Calculated properties

With r²SCAN+U+rVV10, we obtain for the nickel zirconium tin oxide NiZrSnO6 in P2_12_12 an E_f of -2.10 eV per atom.
Calculations on Rh2Si2Se in Pnma with r²SCAN+rVV10 yield a mass per unit volume of 7.22 g/cm3, an energy above the convex hull of competing phases of 165 meV per atom, a cohesive energy per atom of 5.38 eV per atom and a D(EF) of 0.41 per eV per atom.
With r²SCAN+U+rVV10, we obtain for Cu4PtO5 in P42/m a V/N of 11.1 A^3/atom.
Calculations on Tm5ZrMnCo9Si2 in P3m1 with r²SCAN (remark: 4f moments left out) yield a site magnetic moment (max.) of 2.92 Bohr magnetons, a spontaneous magnetization of 0.34 T, an abs(P(EF)) of 32 % and a lowest energy among non-FM spin configurations, referenced to FM of 21 meV per magnetic atom.